Simulation summary

| Compound | System | Theory | Remark | Result |
|---|---|---|---|---|
| GaMe3 adsorbed on hydroxylated β-Ga2O3(010), with 5.8 terminal OH and 5.8 bridging OH per nm² | molecularly adsorbed at 0.73 per nm² | r²SCAN+rVV10 | - | sum of the net atomic Bader charges over the adsorbate -0.04 e; VL shift upon adsorption 0.42 eV |
| polar orthorhombic (Pca21) ZrO2 with Lu on 12.5% of the cation sites and compensating vacancies on 3.12% of the O sites | stress-free, one quasi-random Zr28Lu4O62 cell, uniform polarization reversal with the polar and spacer layers swapping roles | DFT-r2SCAN | not checked against measurements | switching barrier Eb 28.7 meV per formula unit; energy of the switched state relative to the initial state, with the dopant sites unchanged 27.4 meV per formula unit; spontaneous polarization Ps (half the switched charge along c) 39.7 μC/cm2 |